Within r2SCAN meta-GGA, a (1 1 0)-oriented tetragonal As2SiSr surface (space group I-42d) (10.1 Å thick film) is found to have an IP of 4.39 eV.

a (11-20)-oriented trigonal As3GaIn3P surface (space group P3m1) (8.4 Å thick film) was studied in HSE06 hybrid DFT, where its theoretical band gap Eg equals 1.90 eV.

An As-for-Ge substitution (AsGe) in orthorhombic GeHfPt (space group Pnma) (1 in every 8 substituted) was studied in r2SCAN meta-GGA, where its lattice parameter a equals 6.621 angstrom, its b equals 3.963 angstrom, its c-axis lattice parameter equals 7.662 angstrom, its mean dopant–neighbour distance over the 9 closest atoms equals 2.713 angstrom and its per-atom volume change ΔV/V0 equals 0.161 %.

tetragonal CNNbTi (space group I4_1md) was studied in BEEF-vdW, where its mean density of states in a window of roughly ±0.2 eV centred on EF equals 0.355 states/eV per atom.